DFT results

Crystal, Space group, Case, Functional, Remark, Result
zircon-type hafnium(IV) silicate, -, "silicon monovacancy, charge +2, spin 2, about Cs symmetry, nucleus: O with 1 O at 1.32 Å and 1 Hf at 2.27 Å, 6.44 Å from the atom with the most spin", r2SCAN on HSE06 geometries, "a lower, rearranged state exists; the state is in doubt; the sign means little, as η is near 1", e²qQ/h for ¹⁷O 14.3 MHz
monoclinic hafnium(IV) oxide, -, "hafnium-site mercury, charge -1, spin 1/2, about C1 symmetry, nucleus: O with 3 Hf at 2.05 to 2.14 Å, 2.67 Å from the atom with the most spin", r2SCAN on HSE06 geometries, -, e²qQ/h for ¹⁷O -0.45 MHz; Voronoi spin population of the atom 0.031 electrons
α-aluminum(III) oxide, "R-3c, rhombohedral", "aluminum-site palladium, charge 0, spin 1/2, about C1 symmetry, nucleus: O with 3 Al at 1.83 to 1.97 Å and 1 Pd at 1.98 Å, 1.98 Å from the atom with the most spin", r2SCAN on HSE06 geometries, -, e²qQ/h for ¹⁷O -4.78 MHz; Voronoi spin population of the atom 0.013 electrons
monoclinic zirconium(IV) oxide, -, "defect pair of oxygen-site carbon and zirconium-site magnesium, charge -1, spin 1/2, on the O site with 3 Zr at a mean 2.09 Å, about C1 symmetry, nucleus: O with 3 Zr at 2.04 to 2.13 Å, 2.81 Å from the atom with the most spin", PBEsol on HSE06 geometries, "this charge is never the stable one; the sign means little, as η is near 1", e²qQ/h for ¹⁷O 0.71 MHz
periclase (magnesium monoxide), -, "defect pair of magnesium-site gallium and a magnesium monovacancy, charge +1, spin 1, about C2v symmetry, nucleus: O with 5 Mg at 2.14 to 2.23 Å, with the most spin, mean of 2 alike", r2SCAN on HSE06 geometries, -, e²qQ/h for ¹⁷O -11.5 MHz; Voronoi spin population of the atom 0.632 electrons
ordered Hf0.5Zr0.5O2, "Pc, monoclinic", "defect pair of hafnium-site tungsten and an oxygen self-interstitial, polar orthorhombic phase, Hf and Zr in alternate (001) planes, charge +1, spin 1/2, about C1 symmetry, nucleus: O with 1 W at 1.91 Å, 1 O at 1.97 Å, 1 Hf at 2.18 Å and 1 Zr at 2.46 Å, part of the defect, 1.97 Å from the atom with the most spin", hybrid DFT (HSE06), "this charge is never the stable one; the sign means little, as η is near 1", e²qQ/h for ¹⁷O 4.28 MHz; quadrupole asymmetry parameter 0.94